Computed values

gas-phase dissociation NHiPr → MeCH=NH + CH3, parent molecule: isopropylaminyl radical by r2SCAN-D4//ωB97X-D3(BJ) (remark: not checked against measurements) => bond dissociation energy at 0 K 0.71 eV
RuClBr3 → RuBr3 + Cl (gas phase) by r2SCAN-D4//ωB97X-D3(BJ) (remark: not checked against measurements) => bond dissociation energy at 0 K 2.70 eV
the gas-phase dissociation Rh(Me-amd)(cod) → Rh(Me-amd) + cod, Me-amd: N,N'-dimethylacetamidinato, cod: 1,5-cyclooctadiene by B2GP-PLYP-D3(BJ)//ωB97X-D3(BJ) (remark: not checked against measurements; a ground state's spin is unsure; spin-contaminated) => bond dissociation energy at 0 K 4.28 eV
dissociation of gaseous MnO into Mn and O atoms by CCSD(T)//ωB97X-D3(BJ) (remark: not checked against measurements; some of this molecule's thresholds have a large triples correction) => bond dissociation energy at 0 K 3.70 eV
the gas-phase dissociation CrOBr → CrBr + O by CCSD(T)//ωB97X-D3(BJ) (remark: not checked against measurements; some of this molecule's thresholds have a large triples correction) => bond dissociation energy at 0 K 5.13 eV
SO2Br2 → SOBr2 + O (gas phase) by r2SCAN-D4//ωB97X-D3(BJ) (remark: not checked against measurements) => bond dissociation energy at 0 K 4.03 eV
the gas-phase dissociation HfHF → HfF + H by B2GP-PLYP-D3(BJ)//ωB97X-D3(BJ) (remark: not checked against measurements) => bond dissociation energy at 0 K 2.55 eV
gas-phase dissociation Ir(C5Me5)(CO) → Ir(C5Me5) + CO by PBE0-D3(BJ)//ωB97X-D3(BJ) (remark: not checked against measurements; a ground state's spin is unsure) => bond dissociation energy at 0 K 3.11 eV